| Compound | Symmetry | Case | Functional | Remark | Result |
|---|---|---|---|---|---|
| La-doped polar orthorhombic ZrO2 (Pca2₁) with La on 6.25% of cation sites and charge-compensating vacancies on 1.56% of O sites | - | (001) film, +1% biaxial strain, one Zr30La2O63 SQS | DFT-PBEsol | not checked against measurements | lattice constant a 5.337 Å; lattice constant b 5.127 Å; lattice constant c 5.084 Å |
| zinc-blende GaP | - | substitutional F on the P site (F_{P}) | DD-RSH-CAM | a further charge may be stable | highest stable charge 2 e; lowest stable charge 0.00 e |
| gaseous Mo(NtBu)⁻ | - | quartet, anion of: (tert-butylimido)molybdenum | ωB97M-V//ωB97X-D3(BJ) | the doublet is spin-contaminated, so the true gap may differ much | electronic energy of the doublet relative to the quartet 0.50 eV |
| SiOCH model surface of methylated a-SiO2 (2.8 Si-CH3/nm², 1.4 OH/nm²) | - | inhibitor layer of HCOOH (bound by HCOOH + OH* → CHO2* + H2O), surface cell area 1.45 nm² | r2SCAN+rVV10 | this method missed its lab check on layers' densities and losses; another form might fill its gaps; one patch of a glass that a learned potential made; the full layer is unfavourable at 200 °C and 100 Pa; the slab may have a lower form | saturation coverage (until sites run out or further molecules gain over 0.5 eV less than the first) 1.4 molecules per nm² |
| H-terminated Si(110) (one H per surface Si atom) | - | etch step (*Si)(*SiH)SiH2 + H(g) → (*SiH)SiH3 + *Si• (H• breaking the Si-Si back bond; once the site has reacted with 1 H2), cell area 1.25 nm² | r2SCAN+rVV10 | not checked against measurements | reaction energy (from the separated reactants to the product) -1.49 eV |
| gaseous GeCl4(NH3)⁺ | - | doublet, in loosely held pieces, cation of: amminetetrachlorogermanium | ωB97X-D3(BJ) | DFT may falsely share the charge between the ion's pieces | zero-point energy 1.163 eV |
| a free-standing (001) film of 2 cation layers cut from θ (C2/m) Al2O3 | - | indexed on a 11.8 × 2.9 × 5.6 Å cell, bare | one-shot HSE06 on r2SCAN+rVV10 orbitals and geometries | not checked against measurements; the film left that phase as it relaxed, and what it became depends on the search | excess energy per surface area (mean of both faces, relative to the crystal) 1.021 J/m²; energy relative to the bulk α (corundum, R-3c) phase 589.9 meV per cation |
| amorphous HfO2 film surface carrying 6.7 fluorine atoms per nm² | - | ligand transfer F* + SiBr4 → Br* + SiFBr3, which hands Br to a top Hf atom (originally bonded to 5 F and 1 O), 1.19 nm² supercell | r2SCAN+rVV10 | not checked against measurements; one patch of a glass that a learned potential made; the surface is metastable, as it has a lower form | adsorption energy before reaction (negative if bound) -0.79 eV; reaction energy (from the separated reactants to the separated products) -0.30 eV; reaction energy (from the separated reactants to the adsorbed products, before desorption) -0.89 eV; desorption energy of the gaseous product 0.59 eV |
| 4H-SiC | P63mc | Ca on Si's site, 4H polytype, quasi-cubic (k) Si site, charge -2, no free-carrier scattering, 1e20 defects/cm³, averaged over directions | PBEsol (partly with r2SCAN force constants) + T-matrix and Boltzmann transport | the same calculation in r2SCAN missed its lab check on dopants that give free carriers; the defect's scattering is probably a little low; from a small supercell, whose images affect the defect strongly | lattice thermal conductivity at 300 K (with only the defect's force-constant change) 184 W/(m K) |
| gas-phase dissociative ionization e⁻ + AuMe3(PMe3) → AuMe3 + PMe3⁺ + 2 e⁻ | - | - | ωB97M-V//ωB97X-D3(BJ) | not checked against measurements | thermochemical threshold energy at 0 K 9.64 eV |
| surface reaction SiCl2CH3_ads → CH3_ads + SiCl2_ads on NbSi2(10-12), Si termination | - | - | harmonic transition-state theory on r2SCAN+rVV10//rev-vdW-DF2 | the same calculation in rev-vdW-DF2 missed its lab check on barriers | log10 of the forward rate constant in s⁻¹ (200 °C) 1.5; log10 of the forward rate constant in s⁻¹ (300 °C) 3.4; log10 of the forward rate constant in s⁻¹ (400 °C) 4.7; log10 of the backward rate constant in s⁻¹ (300 °C, per site at unit coverages) 2.7 |
| amorphous InGaZnO4 of low density (4.75 g/cm³) | - | Ga atom (neighbours O at 1.73, 1.79 and 1.81 Å; nearest metal Ga at 2.96 Å; 2.45 Å from the defect) at an O vacancy (charge +2; the missing O was bonded to 1 In and 1 Ga; nearest metals In at 2.4 Å, Ga at 2.5 Å, In at 3.0 Å, Ga at 3.3 Å and Zn at 3.3 Å) | r2SCAN ΔSCF | not checked against measurements; a learned potential made the glass; includes a lasting rearrangement of the glass; without the cell's charged background, about 0.2 eV higher per unit of positive charge | core-level Ga 2p binding-energy shift (relative to its element's mean in the defect-free film) 1.05 eV |
| wurtzite AlN | P6_3mc | Fe interstitial (Fe_{i}), q = +1, S = 3/2, n_def = 1×10²⁰ cm⁻³, without phonon–carrier scattering, orientational average | HSE06 (partly with r2SCAN force constants) + T-matrix and Boltzmann transport | the same calculation in r2SCAN missed its lab check on dopants that give free carriers; the defect's scattering is probably a little low; leaves out scattering by the defect's spin or reorientation | lattice thermal conductivity at 300 K (free paths limited by boundaries to 20 nm) 26.7 W/(m K); lattice thermal conductivity at 300 K (free paths limited by boundaries to 100 nm) 53.2 W/(m K); lattice thermal conductivity at 300 K (free paths limited by boundaries to 1000 nm) 90.4 W/(m K) |
| hydrogenation of the surface acac ligand to Hacac* by H2O*, leaving OH*, on Mo(110) | - | Hacac: acetylacetone (enol), acac: acetylacetonate | rev-vdW-DF2 | not checked against measurements | reaction energy (each species adsorbed separately) -0.20 eV |
| clean Ru(0001) | - | reaction Hf(OtBu)4 → Hf(OtBu)3* + OtBu* (Hf(OtBu)4 = tetrakis(tert-butoxo)hafnium) at a full inhibitor layer of butanethiol (bound by BuSH → C4H9S* + ½ H2; 5.7 per nm²), 10 Pa gas pressure, 1.57 nm² cell | transition-state theory on rev-vdW-DF2//r2SCAN+rVV10 | not checked against measurements; a surface atom is drawn up, over an unknown barrier; from a constrained structure, not a true saddle; with estimated vibrations | log10 of the rate constant of the reaction from the adsorbed state in s⁻¹ (250 °C) -81.5 |
| sinoite (Si2N2O) | - | F–O complex (F_{O}–O_{N}), defect charge of -2 | DFT (r2SCAN) | - | Bader charge of N (one atom 3.6 Å from the defect's centre) -2.33 e |
| CoSi | P213 | free-standing 0.66 nm thick (100) film, 12 atomic layers, both faces Co/Si-terminated and cut 1.32 Å above the next Co/Si layer | RPBE on rescaled r2SCAN geometries | this method missed its lab check on elements' work functions | work function 4.57 eV |
| rutile TiO2 | - | (001) film clamped to the lattice of RuO2, space group P42/mnm, the ideal rutile cell's axes a ≤ b | PBEsol on r2SCAN+rVV10 geometries | this method missed its lab check | optical permittivity along a 7.66; optical permittivity along b 7.66; optical permittivity along c 8.67 |
| amorphous multicomponent oxide with In, Ga and Zn cations in a mole ratio of 3:1:2 | - | O atom (bonded to 2 In, 1 Ga and 1 Zn; 3.10 Å from the defect) at an O vacancy (charge +2; the missing O was bonded to 1 In, 1 Ga and 2 Zn; nearest metals Zn at 2.3 Å, In at 2.7 Å, Zn at 2.7 Å, Ga at 2.9 Å and Ga at 3.3 Å) | DFT (r2SCAN) | such values missed their lab check; a learned potential made the glass | quadrupole coupling C_Q of ¹⁷O 3.56 MHz; field-gradient asymmetry η 0.71 |
| wurtzite GaN with Ge on 12.5% of the cation sites and compensating vacancies on 4.17% of the cation sites | - | stress-free, one quasi-random Ga40Ge6N48 cell | r2SCAN+rVV10 | - | mean Bader charge of Ga 1.67 e; mean Bader charge of Ge 2.08 e; mean Bader charge of N -1.66 e |
| gas-phase dissociation CoCl2(NCMe) → CoCl(NCMe) + Cl | - | NCMe: acetonitrile | B2GP-PLYP-D3(BJ)//ωB97X-D3(BJ) | not checked against measurements | bond dissociation energy at 0 K 3.18 eV |
| perovskite LaAlO3 | - | (111) film at +2% biaxial strain, space group R-3c | r2SCAN+rVV10 | not checked against measurements | effective coordination number of Al 6; largest displacement of Al from its ideal site 0.00 Å; largest displacement of O from its ideal site 0.20 Å |
| Ag | Fm-3m | isolated [100] nanowire with a diameter of 1.06 nm, made, 21 atoms in one repeat length | PBEsol on rescaled r2SCAN geometries | this method missed its lab check on elements' work functions | work function 4.22 eV |
| non-crystalline Hf2Si2O5N2 | - | reaction Si-N + HF → Si-F + H-N of one molecule with one Si-N bond, one typical 1.7 Å Si–N bond, bonded neighbours: 2 O and 2 N for the target Si, 3 Si for the outgoing N, whose back-bonds lie at 122° and 123° to the bond | rev-vdW-DF2 on r2SCAN+rVV10 geometries | the same calculation in r2SCAN+rVV10 missed its lab check on reaction energies; a learned potential made the glass; the search is unsure in glasses with a metal; the attacked bond doesn't fully break | reaction energy (from the free gas and the empty glass, negative if favourable) -0.20 eV |
| amorphous In-Ga-Zn oxide (In:Ga:Zn = 2:1:2) | - | Ga atom (bonded to 4 O; 3.50 Å from the defect) at an O vacancy (charge 0; the missing O was bonded to 2 In and 2 Zn; nearest metals Zn at 1.8 Å, In at 1.9 Å, Zn at 2.2 Å, In at 2.5 Å and In at 2.9 Å) | HSE06 on r2SCAN geometries | such values missed their lab check; a learned potential made the glass; it may ionize in a larger cell | quadrupole coupling C_Q of ⁷¹Ga 20.0 MHz |
| α-PbO2-structured TiO2 with 2 Al_Ti and 2 Sb_Ti substitutions in 8 formula units | - | most stable configuration found, cell and ions fully relaxed, C2/c symmetry | HSE06 on r2SCAN+rVV10 geometries | not checked against measurements; the α-PbO2-type cell's phonons weren't tested | calculated band gap 4.2 eV |
| HfZrO4 | Pc | Ga–vacancy complex (Ga_{Hf}–V_{O}), ordered alloy, lowest-energy configuration for each charge state | DD-r2SCAN | the supercell may bias an open shell's anisotropy; not checked against measurements | slope of the formation energy with tensile biaxial strain in the (001) plane (charge +2, Fermi level at the valence band top) 106 meV/%; slope of the formation energy with tensile strain under uniaxial stress along [100] (charge +2, Fermi level at the valence band top) 3 meV/% |
| the gas-phase reaction Hf(CH3)2Cp2 + Si(OH)2(OSiH3)2 → Hf(OSi(OH)(OSiH3)2)(CH3)2Cp + CpH | - | second reactant: a molecular model of a geminal silanol; surface modeled: silica | ωB97X-D3(BJ) | - | activation entropy at 298 K and 1 bar (from separated reactants, singlet path) -216.0 J/(mol K); zero-point contribution to the activation enthalpy (from separated reactants, singlet path) -10.4 kJ/mol |
| bcc Mo(110) / D513 Ni2Al3(11-20) junction | - | lower crystal first, 9:2 ratio of surface cells, max. strain 1.9%, 12° between close-packed directions of adjacent crystals | PBEsol + Landauer transport | the same calculation in r2SCAN missed its lab check on sharp joins of pure metals; an idealized interface | specific resistance 2.05 fΩ m²; mean electron reflection probability (incident from the lower Mo) 74.3 %; mean electron reflection probability (incident from the upper Ni2Al3) 49.9 %; Landauer conductance per area 0.3024 ×10¹⁵ S/m² |
| gaseous GaMeF | - | name: fluoro(methyl)gallium | ωB97M-V//ωB97X-D3(BJ) | - | change in the cation's energy on relaxing from the neutral's geometry -1.13 eV; change in the anion's energy on relaxing from the neutral's geometry -0.32 eV |
| single gas-phase pair of neutral K and Cd atoms | - | minimum-energy electronic state among those found | scalar-relativistic r2SCAN | - | highest occupied orbital energy (2 Å apart) -2.13 eV; highest occupied orbital energy (2.2 Å apart) -2.02 eV; highest occupied orbital energy (2.4 Å apart) -2.44 eV; highest occupied orbital energy (2.6 Å apart) -2.45 eV; highest occupied orbital energy (2.8 Å apart) -2.47 eV; highest occupied orbital energy (3 Å apart) -2.50 eV |
| amorphous In-Ga-Zn oxide (In:Ga:Zn = 5:1:6) | - | Zn atom (bonded to 4 O at 1.94 to 2.07 Å), defect-free, quenched sample 4 | HSE06 on r2SCAN geometries | such values missed their lab check; a learned potential made the glass | quadrupole coupling C_Q of ⁶⁷Zn -25.0 MHz |